DFT results

[revTPSS] Cd₃SSeTe (space group Imm2, No. 44): mean electron mass = 0.08 electron masses
[DFT-LDA] 1T-Sc₂CCl₂, two-dimensional crystal, 2 layers: electron affinity = 5.37 eV